Computed values

Q: What does DFT-r2SCAN give for the O–Sb complex (O$_\text{i}$–Sb$_\text{Ge}$) in diamond-cubic Ge (at the measured lattice, charge +1, C1 symmetry, local vibrational mode: the 2nd highest of 2)?
A: The fractional contribution of the defect's oxygen atom to the kinetic energy of the mode is 0.57, the kinetic energy distribution (KED) fraction for one germanium atom 1.77 Å from the defect's oxygen is 0.21, the kinetic energy distribution (KED) fraction for one germanium atom 1.78 Å from the defect's oxygen is 0.21 and the tilt of the defect O atom's oscillation direction away from ⟨110⟩ is 15 deg.

Task: estimate the DFT-r2SCAN result for B on Ga's site next to interstitial N in wurtzite GaN in P63mc (charge +3, Cs symmetry, local vibrational mode: the 9th highest of 13, mostly of atoms other than the defect's N and B, in a phonon gap).
Answer: fractional contribution to the mode kinetic energy from the greater contributor of 2 nitrogen atoms 1.32 Å from the defect's nitrogen 0.30, kinetic energy distribution (KED) fraction of the mode for N at 1.32 Å from the defect N (lower-share atom of 2) 0.30, modal KE fraction (N neighbour, 1.45 Å from defect B) 0.23 and fractional contribution of the defect's nitrogen atom to the kinetic energy of the mode 0.06

Task: estimate the DFT-r2SCAN result for F on S's site next to N on S's site in 2H-MoS2 in P63/mmc (2H polytype, at the measured lattice, charge -1, Cs symmetry, local vibrational mode: the 2nd highest of 5).
Answer: fractional contribution of the defect's nitrogen atom to the kinetic energy of the mode 0.92, kinetic energy distribution (KED) fraction for one molybdenum atom 1.98 Å from the defect's nitrogen 0.03 and tilt of the defect N atom's oscillation direction away from the c-axis 74 deg

Task: estimate the DFT-r2SCAN result for the Si–Hf complex (SiGe–HfGe) in alpha-quartz GeO$_2$ in P3$_1$21, No. 152 (charge 0, C1 symmetry, local vibrational mode: the 8th highest of 9, in a phonon gap).
Answer: modal KE fraction (O neighbour, 1.64 Å from defect Si) 0.24, modal KE fraction (O neighbour, 1.63 Å from defect Si) 0.21, modal KE fraction (O neighbour, 1.62 Å from defect Si) 0.19, modal KE fraction (O neighbour, 1.61 Å from defect Si) 0.11 and fractional contribution of the defect's silicon atom to the kinetic energy of the mode 0.11

Task: estimate the DFT-r2SCAN result for the H–vacancy complex (H$_\text{i}$–Vac$_\text{Hf}$) in orthorhombic HfO$_2$ in Pca2$_1$, No. 29 (charge -1, C1 symmetry, local vibrational mode: the 3rd highest of 3, mainly a stretch of O-O).
Answer: fractional contribution of the defect's oxygen atom to the kinetic energy of the mode 0.53 and fraction of the mode's kinetic energy on one O atom 1.49 Å from the defect O atom 0.46

Q: What does DFT-r2SCAN give for the B–B complex (BSi–BSi) in 4H-SiC (4H polytype, charge 0, C1 symmetry, local vibrational mode: the 3rd highest of 4, mostly of atoms other than the defect's B and B, in a phonon gap)?
A: The kinetic energy distribution (KED) fraction for one carbon atom 1.65 Å from the defect's boron is 0.30, the kinetic energy fraction of the mode localized on the larger contributor of the 2 C neighbors at 1.64 Å from the defect B is 0.22, the lower of the kinetic energy distribution (KED) fractions for the 2 carbon atoms 1.64 Å from the defect's boron is 0.15 and the fraction of the mode's kinetic energy on the defect B atom that is farther from its nearest C is 0.03.

Q: What does DFT-r2SCAN give for B on Ga's site next to interstitial H in zinc-blende GaAs in F-43m (charge -1, C3v symmetry, local vibrational mode: the 4th highest of 4)?
A: The fractional contribution of the defect's boron atom to the kinetic energy of the mode is 0.85, the fractional contribution of the defect's hydrogen atom to the kinetic energy of the mode is 0.07, the highest single-atom kinetic energy fraction of the mode among 3 As neighbors at 2.14 Å from the defect B atom is 0.02, the fractional contribution to the mode's kinetic energy from the 2nd largest contributor of 3 arsenic atoms 2.14 Å from the defect's boron is 0.02, the fraction of the mode's kinetic energy on an As atom 2.14 Å from the defect's B (3rd largest fraction among 3 such atoms) is 0.02 and the tilt of the defect B atom's oscillation direction away from ⟨111⟩ is 0 deg.

Task: estimate the DFT-r2SCAN result for the vacancy–C complex (VS–CS) in 2H-WS$_2$ in P6$_3$/mmc, No. 194 (2H polytype, at the measured lattice, charge 0, C3v symmetry, local vibrational mode: the 2nd highest of 2).
Answer: fractional contribution of the defect's carbon atom to the kinetic energy of the mode 0.87, largest single-atom fractional contribution to the mode kinetic energy among the 3 W neighbors 1.97 Å away from the C of the defect 0.04, fraction of the mode's kinetic energy on a W atom 1.97 Å from the defect's C atom (2nd largest fraction among 3 such atoms) 0.04, mode KE fraction on one W at 1.97 Å from defect C (3rd highest of 3 values) 0.04 and tilt of the defect C atom's oscillation direction away from the c-axis 0 deg

Task: estimate the DFT-r2SCAN result for the N–Al complex (NTe–AlZn) in cubic ZnTe (charge 0, C3v symmetry, local vibrational mode: the 3rd highest of 4 found about its light atoms) (remark: further local modes may be missing).
Answer: fractional contribution of the defect's aluminum atom to the kinetic energy of the mode 0.59, fractional contribution of the defect's nitrogen atom to the kinetic energy of the mode 0.17, largest single-atom fractional contribution to the mode kinetic energy among the 3 Zn neighbors 2.05 Å away from the N of the defect 0.07, fraction of the mode's kinetic energy on a Zn atom 2.05 Å from the defect's N atom (2nd largest fraction among 3 such atoms) 0.07, mode KE fraction on one Zn at 2.05 Å from defect N (3rd highest of 3 values) 0.07 and tilt of the defect Al atom's oscillation direction away from ⟨111⟩ 0 deg

Q: What does DFT-r2SCAN give for the O–Si complex (O$_\text{i}$–Si$_\text{Al}$) in sapphire (Al$_2$O$_3$) (charge +1, C1 symmetry, local vibrational mode: the highest of 2, an asymmetric O-O-Si stretch)?
A: The fractional contribution of the defect's oxygen atom to the kinetic energy of the mode is 0.57, the fraction of the mode's kinetic energy on one O atom 1.41 Å from the defect O atom is 0.33, the fractional contribution of the defect's silicon atom to the kinetic energy of the mode is 0.08 and the tilt of the defect O atom's oscillation direction away from the c-axis is 75 deg.

Q: What does DFT-r2SCAN give for interstitial H (H$_\text{i}$) in zircon-type ZrSiO$_4$ (charge -1, C2h symmetry, local vibrational mode: the 2nd highest of 2, a bend or wag of H across its bonds to Si and Si)?
A: The fractional contribution of the defect's hydrogen atom to the kinetic energy of the mode is 0.95 and the tilt of the defect H atom's oscillation direction away from the c-axis is 30 deg.

Task: estimate the DFT-r2SCAN result for the C–As complex (CAs–AsB) in zinc-blende BAs (charge -1, C3v symmetry, local vibrational mode: the 4th highest of 4, 2-fold degenerate, in a phonon gap) (remark: the cell may be too small; may depend on the cell's size and k-points).
Answer: fractional contribution of the defect's carbon atom to the kinetic energy of the mode 0.28, largest single-atom fractional contribution to the mode kinetic energy among the 3 B neighbors 1.64 Å away from the C of the defect 0.18, fraction of the mode's kinetic energy on a B atom 1.64 Å from the defect's C atom (2nd largest fraction among 3 such atoms) 0.18 and mode KE fraction on one B at 1.64 Å from defect C (3rd highest of 3 values) 0.18

Q: What does DFT-r2SCAN give for the P–P complex (PSi–PSi) in sinoite (Si$_2$N$_2$O) (charge 0, C1 symmetry, local vibrational mode: the 2nd highest of 2, mostly of atoms other than the defect's P, in a phonon gap)?
A: The fraction of the mode's kinetic energy on a nearby N atom is 0.29, the modal KE fraction (N neighbour, 1.68 Å from defect P) is 0.20, the modal KE fraction (N neighbour, 1.67 Å from defect P) is 0.12 and the fractional contribution of the defect's phosphorus atom to the kinetic energy of the mode is 0.08.

Q: What does DFT-r2SCAN give for the N–Al complex (NO–AlY) in C-type Y$_2$O$_3$ (charge +2, C1 symmetry, local vibrational mode: the 5th highest of 5) (remark: may lie within the host's longitudinal optical band)?
A: The fraction of the mode's kinetic energy on an O atom 1.81 Å from the defect's Al (larger fraction of 2 such atoms) is 0.44, the modal KE fraction (O neighbour, 1.78 Å from defect Al) is 0.17, the fractional contribution of the defect's aluminum atom to the kinetic energy of the mode is 0.08, the fractional contribution of the defect's nitrogen atom to the kinetic energy of the mode is 0.08 and the fraction of the mode's kinetic energy on an O atom 1.81 Å from the defect's Al (smaller fraction of 2 such atoms) is 0.04.

Q: What does DFT-r2SCAN give for Si on Sb's site next to interstitial H in zinc-blende GaSb in F-43m (charge 0, C3v symmetry, local vibrational mode: the 2nd highest of 4, a bend or wag of H across its bonds to Si and Ga, 2-fold degenerate) (remark: less sure, as it changed much with one k-point)?
A: The fractional contribution of the defect's hydrogen atom to the kinetic energy of the mode is 0.85 and the fractional contribution of the defect's silicon atom to the kinetic energy of the mode is 0.13.

Task: estimate the DFT-r2SCAN result for N on C's site next to Si on C's site in C in Fd-3m (charge -1, Cs symmetry, local vibrational mode: the 2nd highest of 2).
Answer: fractional contribution of the defect's nitrogen atom to the kinetic energy of the mode 0.37, kinetic energy fraction of the mode localized on the larger contributor of the 2 C neighbors at 1.38 Å from the defect N 0.16, lower of the kinetic energy distribution (KED) fractions for the 2 carbon atoms 1.38 Å from the defect's nitrogen 0.12, fractional contribution of the defect's silicon atom to the kinetic energy of the mode 0.05 and tilt of the defect N atom's oscillation direction away from ⟨100⟩ 20 deg